compound & symmetry & theory & result \\
\hline
Zn$_4$RbAs$_3$ & P4/mmm & DFT-r2SCAN & As 4p electron count per atom (filled states) 4.7; centre of gravity of the occupied As 4p states with respect to the top of the valence band -2.82 eV \\
Ir$_4$CoV$_4$ & I4/mmm & DFT-r2SCAN & V 3d electron count per atom (filled states) 3.9; centre of gravity of the occupied V 3d states with respect to the Fermi energy -2.27 eV; Co 3d electron count per atom (filled states) 7.9; centre of gravity of the occupied Co 3d states with respect to the Fermi energy -1.88 eV; Ir 5d electron count per atom (filled states) 7.9; centre of gravity of the occupied Ir 5d states with respect to the Fermi energy -4.02 eV \\
C$_{14}$H$_{13}$NO$_6$ & P-1 & r²SCAN+rVV10 & C 2p electron count per atom (filled states) 2.5; centre of gravity of the occupied C 2p states with respect to the top of the valence band -5.75 eV; H 1s electron count per atom (filled states) 0.6; centre of gravity of the occupied H 1s states with respect to the top of the valence band -6.71 eV; O 2p electron count per atom (filled states) 4.6; centre of gravity of the occupied O 2p states with respect to the top of the valence band -4.50 eV \\
C$_{18}$H$_{14}$N$_4$OS & P2$_1$ & r²SCAN+rVV10 & C 2p electron count per atom (filled states) 2.7; centre of gravity of the occupied C 2p states with respect to the top of the valence band -5.06 eV; H 1s electron count per atom (filled states) 0.7; centre of gravity of the occupied H 1s states with respect to the top of the valence band -5.49 eV; O 2p electron count per atom (filled states) 4.6; centre of gravity of the occupied O 2p states with respect to the top of the valence band -3.48 eV \\
Nb2Se3 & P3m1 & r²SCAN+rVV10 & Nb 4d electron count per atom (filled states) 4.3; centre of gravity of the occupied Nb 4d states with respect to the Fermi energy -3.04 eV; Se 4p electron count per atom (filled states) 4.3; centre of gravity of the occupied Se 4p states with respect to the Fermi energy -4.05 eV \\
Bi2Si3O9 & P63/m & DFT-r2SCAN & Bi 6s electron count per atom (filled states) 1.7; centre of gravity of the occupied Bi 6s states with respect to the top of the valence band -7.76 eV; Bi 6p electron count per atom (filled states) 1.3; centre of gravity of the occupied Bi 6p states with respect to the top of the valence band -3.78 eV; Si 3p electron count per atom (filled states) 0.9; centre of gravity of the occupied Si 3p states with respect to the top of the valence band -4.73 eV \\
GaIn$_2$YS$_6$ & C2/c & r²SCAN+rVV10 & Y 4d electron count per atom (filled states) 1.6; In 5s electron count per atom (filled states) 0.9; centre of gravity of the occupied In 5s states with respect to the top of the valence band -6.03 eV; In 5p electron count per atom (filled states) 1.5; Ga 4s electron count per atom (filled states) 0.9; centre of gravity of the occupied Ga 4s states with respect to the top of the valence band -7.57 eV \\
AlGa$_2$Pt$_2$PdZr$_3$ & Amm2 & DFT-r2SCAN & Zr 4d electron count per atom (filled states) 2.9; centre of gravity of the occupied Zr 4d states with respect to the Fermi energy -2.86 eV; Pd 4d electron count per atom (filled states) 9.2; centre of gravity of the occupied Pd 4d states with respect to the Fermi energy -4.31 eV; Pt 5d electron count per atom (filled states) 8.8; centre of gravity of the occupied Pt 5d states with respect to the Fermi energy -4.39 eV \\
ordered KBr$_{0.5}$Cl$_{0.5}$ & R-3m & r²SCAN+rVV10 & K 3p electron count per atom (filled states) 6.0; centre of gravity of the occupied K 3p states with respect to the top of the valence band -11.35 eV; Br 4p electron count per atom (filled states) 5.8; centre of gravity of the occupied Br 4p states with respect to the top of the valence band -0.42 eV; Cl 3p electron count per atom (filled states) 5.8; centre of gravity of the occupied Cl 3p states with respect to the top of the valence band -0.98 eV \\
In$_2$IrRh & Pmmm & DFT-r2SCAN & Rh 4d electron count per atom (filled states) 8.5; centre of gravity of the occupied Rh 4d states with respect to the Fermi energy -2.38 eV; Ir 5d electron count per atom (filled states) 8.2; centre of gravity of the occupied Ir 5d states with respect to the Fermi energy -2.59 eV; In 5s electron count per atom (filled states) 0.9; centre of gravity of the occupied In 5s states with respect to the Fermi energy -7.05 eV \\
Ir$_3$Co$_7$ & Amm2 & DFT-r2SCAN & Co 3d electron count per atom (filled states) 7.7; centre of gravity of the occupied Co 3d states with respect to the Fermi energy -2.97 eV; Ir 5d electron count per atom (filled states) 8.0; centre of gravity of the occupied Ir 5d states with respect to the Fermi energy -3.65 eV \\
Zr3TiSn2 & Ibam & DFT-r2SCAN & Zr 4d electron count per atom (filled states) 3.1; centre of gravity of the occupied Zr 4d states with respect to the Fermi energy -1.55 eV; Ti 3d electron count per atom (filled states) 2.9; centre of gravity of the occupied Ti 3d states with respect to the Fermi energy -1.24 eV; Sn 5s electron count per atom (filled states) 1.3; centre of gravity of the occupied Sn 5s states with respect to the Fermi energy -7.88 eV \\
ZnSiP & Cm & r²SCAN+rVV10 & Zn 3d electron count per atom (filled states) 10; centre of gravity of the occupied Zn 3d states with respect to the Fermi energy -7.87 eV; Si 3p electron count per atom (filled states) 2.7; centre of gravity of the occupied Si 3p states with respect to the Fermi energy -4.78 eV; P 3p electron count per atom (filled states) 4.4; centre of gravity of the occupied P 3p states with respect to the Fermi energy -3.84 eV \\
InZnRhSr & R3m & DFT-r2SCAN & Rh 4d electron count per atom (filled states) 8.8; centre of gravity of the occupied Rh 4d states with respect to the Fermi energy -1.94 eV; Zn 3d electron count per atom (filled states) 10; centre of gravity of the occupied Zn 3d states with respect to the Fermi energy -7.27 eV; In 5s electron count per atom (filled states) 1.5; centre of gravity of the occupied In 5s states with respect to the Fermi energy -5.50 eV \\
In$_4$Ni$_2$Tb$_5$ & Pbam & DFT-r2SCAN & Tb 5d electron count per atom (filled states) 2.2; centre of gravity of the occupied Tb 5d states with respect to the Fermi energy -2.05 eV; Ni 3d electron count per atom (filled states) 8.9; centre of gravity of the occupied Ni 3d states with respect to the Fermi energy -1.93 eV; In 5s electron count per atom (filled states) 1.1; centre of gravity of the occupied In 5s states with respect to the Fermi energy -5.85 eV \\
SnGa$_3$Pt$_2$Ca$_2$ & Cm & DFT-r2SCAN & Pt 5d electron count per atom (filled states) 9.1; centre of gravity of the occupied Pt 5d states with respect to the Fermi energy -3.67 eV; Ga 4s electron count per atom (filled states) 1.3; centre of gravity of the occupied Ga 4s states with respect to the Fermi energy -6.43 eV; Ga 4p electron count per atom (filled states) 2.4; centre of gravity of the occupied Ga 4p states with respect to the Fermi energy -3.07 eV \\
Rb3NaAu2As2 & Pm & r²SCAN+rVV10 & As 4p electron count per atom (filled states) 4.4; centre of gravity of the occupied As 4p states with respect to the top of the valence band -1.58 eV \\
AlCu$_5$Ni$_6$ & Immm & DFT-r2SCAN & Ni 3d electron count per atom (filled states) 8.9; centre of gravity of the occupied Ni 3d states with respect to the Fermi energy -1.54 eV; Cu 3d electron count per atom (filled states) 9.7; centre of gravity of the occupied Cu 3d states with respect to the Fermi energy -2.97 eV; Al 3p electron count per atom (filled states) 2.6; centre of gravity of the occupied Al 3p states with respect to the Fermi energy -4.23 eV \\
Ni$_6$Sc$_3$Ge$_2$ & Im-3m & DFT-r2SCAN & Sc 3d electron count per atom (filled states) 1.9; centre of gravity of the occupied Sc 3d states with respect to the Fermi energy -2.15 eV; Ni 3d electron count per atom (filled states) 8.9; centre of gravity of the occupied Ni 3d states with respect to the Fermi energy -2.19 eV; Ge 4s electron count per atom (filled states) 1.4; centre of gravity of the occupied Ge 4s states with respect to the Fermi energy -9.79 eV \\
KCs$_2$I$_3$ & P-3m1 & r²SCAN+rVV10 & Cs 5p electron count per atom (filled states) 6.0; centre of gravity of the occupied Cs 5p states with respect to the top of the valence band -6.90 eV; K 3p electron count per atom (filled states) 6.0; centre of gravity of the occupied K 3p states with respect to the top of the valence band -12.26 eV; I 5p electron count per atom (filled states) 5.8; centre of gravity of the occupied I 5p states with respect to the top of the valence band -0.43 eV \\
Ru$_3$Sc$_3$SiAs$_2$ & P-62m & DFT-r2SCAN & As 4s electron count per atom (filled states) 1.5; centre of gravity of the occupied As 4s states with respect to the Fermi energy -12.03 eV; As 4p electron count per atom (filled states) 3.9; centre of gravity of the occupied As 4p states with respect to the Fermi energy -4.09 eV \\
C$_7$H$_6$Br$_2$N$_4$Zn & P2$_1$/c & r²SCAN+rVV10 & Zn 3d electron count per atom (filled states) 10; centre of gravity of the occupied Zn 3d states with respect to the top of the valence band -5.06 eV; C 2p electron count per atom (filled states) 2.7; centre of gravity of the occupied C 2p states with respect to the top of the valence band -5.42 eV; N 2p electron count per atom (filled states) 3.4; centre of gravity of the occupied N 2p states with respect to the top of the valence band -4.85 eV \\
Ir$_3$Co$_5$ & Cmmm & DFT-r2SCAN & Co 3d electron count per atom (filled states) 7.6; centre of gravity of the occupied Co 3d states with respect to the Fermi energy -2.99 eV; Ir 5d electron count per atom (filled states) 8.1; centre of gravity of the occupied Ir 5d states with respect to the Fermi energy -3.44 eV \\
TaMgSrBaO$_6$ & F-43m & DFT-r2SCAN & Ba 5p electron count per atom (filled states) 5.9; centre of gravity of the occupied Ba 5p states with respect to the Fermi energy -10.03 eV; Ta 5d electron count per atom (filled states) 2.4; centre of gravity of the occupied Ta 5d states with respect to the Fermi energy -3.26 eV; O 2p electron count per atom (filled states) 5.1; centre of gravity of the occupied O 2p states with respect to the Fermi energy -1.80 eV \\
RhLa$_4$ & Pm & DFT-r2SCAN & La 5d electron count per atom (filled states) 2.2; centre of gravity of the occupied La 5d states with respect to the Fermi energy -1.26 eV; La 4f electron count per atom (filled states) 0.1; centre of gravity of the occupied La 4f states with respect to the Fermi energy -1.37 eV; Rh 4d electron count per atom (filled states) 8.3; centre of gravity of the occupied Rh 4d states with respect to the Fermi energy -2.73 eV \\
MnHfSi & P-62m & DFT-r2SCAN & Hf 5d electron count per atom (filled states) 3.3; centre of gravity of the occupied Hf 5d states with respect to the Fermi energy -2.44 eV; Mn 3d electron count per atom (filled states) 5.7; centre of gravity of the occupied Mn 3d states with respect to the Fermi energy -2.53 eV; Si 3p electron count per atom (filled states) 3.2; centre of gravity of the occupied Si 3p states with respect to the Fermi energy -3.41 eV \\
AlGaMgO$_4$ & P4$_1$22 & DFT-r2SCAN & Ga 4s electron count per atom (filled states) 0.5; centre of gravity of the occupied Ga 4s states with respect to the top of the valence band -5.51 eV; Ga 4p electron count per atom (filled states) 0.8; centre of gravity of the occupied Ga 4p states with respect to the top of the valence band -3.46 eV; Al 3p electron count per atom (filled states) 0.7; centre of gravity of the occupied Al 3p states with respect to the top of the valence band -3.12 eV \\
KYBeTe3 & Cmcm & r²SCAN+rVV10 & K 3p electron count per atom (filled states) 6.0; centre of gravity of the occupied K 3p states with respect to the top of the valence band -14.02 eV; Y 4d electron count per atom (filled states) 1.8; Te 5s electron count per atom (filled states) 1.7; centre of gravity of the occupied Te 5s states with respect to the top of the valence band -10.55 eV; Te 5p electron count per atom (filled states) 4.6 \\
La8Sn5As & I-4 & DFT-r2SCAN & Sn 5p electron count per atom (filled states) 3.0; centre of gravity of the occupied Sn 5p states with respect to the Fermi energy -1.60 eV; As 4s electron count per atom (filled states) 1.6; centre of gravity of the occupied As 4s states with respect to the Fermi energy -10.62 eV; As 4p electron count per atom (filled states) 3.8; centre of gravity of the occupied As 4p states with respect to the Fermi energy -2.74 eV \\
TiGeSe$_4$ & Cmc2$_1$ & r²SCAN+rVV10 & Ti 3d electron count per atom (filled states) 2.8; centre of gravity of the occupied Ti 3d states with respect to the top of the valence band -2.51 eV; Ge 4s electron count per atom (filled states) 1.5; centre of gravity of the occupied Ge 4s states with respect to the top of the valence band -8.30 eV; Ge 4p electron count per atom (filled states) 2.3; Se 4p electron count per atom (filled states) 4.3 \\
GaZn$_2$Zr$_2$ & Cmmm & DFT-r2SCAN & Ga 4p electron count per atom (filled states) 2.6; centre of gravity of the occupied Ga 4p states with respect to the Fermi energy -2.50 eV \\
MoKO$_3$F & P2$_1$/m & DFT-r2SCAN & F 2p electron count per atom (filled states) 5.7; centre of gravity of the occupied F 2p states with respect to the top of the valence band -1.73 eV \\